Simulation summary

Calculations on Pb2ZrSnO6 (I4mm) with DFT (PBE) yield a reciprocal of the direction-averaged inverse hole effective mass of 0.678 m_0.
Calculations on Ge2SiN4 (Cc, monoclinic) (uniaxial [010] strain of -3%, laterally clamped) with r2SCAN meta-GGA (remark: doubtful) yield a reciprocal of the direction-averaged inverse hole effective mass of 1.312 m_0.
With PBE+D3(BJ), we obtain for Sn3CdO4 (P4mm, tetragonal) a reciprocal of the direction-averaged inverse hole effective mass of 0.871 m_0.
With DFT (PBEsol), we obtain for Be3Cd3SSe5 (P3m1, trigonal) a reciprocal of the direction-averaged inverse hole effective mass of 0.426 m_0, a shear modulus (VRH average) of 23.41 GPa, an isotropic Young's modulus in the Voigt–Reuss–Hill (VRH) scheme of 62.32 GPa, an elastic constant C11 of 86.40 GPa and an elastic constant C12 of 41.33 GPa.
With LAK, we obtain for SnZrSrBaO6 (F-43m, cubic) (remark: doubtful) a reciprocal of the direction-averaged inverse hole effective mass of 1.263 m_0.
With DFT (PBE), we obtain for InY4N5 (R-3m, rhombohedral) a reciprocal of the direction-averaged inverse hole effective mass of 0.459 m_0.
Calculations on BePbF4 (Pnma) with rev-vdW-DF2 (remark: doubtful) yield a reciprocal of the direction-averaged inverse hole effective mass of 2.213 m_0.
With mBJ, we obtain for Zn7S6Se (Imm2) (-0.5% biaxial strain in the (001) plane) a reciprocal of the direction-averaged inverse hole effective mass of 0.604 m_0.
Calculations on Zn2MgO3 (P3m1, trigonal) ((10-10)-plane biaxial strain: +1.5%, cell clamped out of plane) with DFT-LDA yield a reciprocal of the direction-averaged inverse hole effective mass of 0.762 m_0.
With rev-vdW-DF2, we obtain for H2Se (P42nm, tetragonal) a reciprocal of the direction-averaged inverse hole effective mass of 0.875 m_0.
With SCAN, we obtain for ZrRb2F6 (P-3m1, trigonal) (remark: doubtful) a reciprocal of the direction-averaged inverse hole effective mass of 7.889 m_0.
With r2SCAN meta-GGA, we obtain for In8P7As (Cm) (-3% biaxial strain in the (010) plane) a reciprocal of the direction-averaged inverse hole effective mass of 0.185 m_0, an E_strained − E_unstrained of 20.04 meV per atom and an average in-plane stress (σxx + σyy)/2 (tensile > 0) of -4.114 GPa.
With LAK, we obtain for LaLu2ScO6 (P3m1) (remark: doubtful) a reciprocal of the direction-averaged inverse hole effective mass of 1.545 m_0.
With DFT (PBEsol), we obtain for ordered Mg0.5Zn0.5Si2O5 (Amm2, orthorhombic) a reciprocal of the direction-averaged inverse hole effective mass of 3.120 m_0.
With DFT (PBE), we obtain for ordered Mg0.75Zn0.25Se (Cmmm, orthorhombic) (remark: doubtful) a reciprocal of the direction-averaged inverse hole effective mass of 0.581 m_0.
Calculations on ordered W0.5Mo0.5O3 (P4mm, tetragonal) with rSCAN (remark: doubtful) yield a reciprocal of the direction-averaged inverse hole effective mass of 1.608 m_0.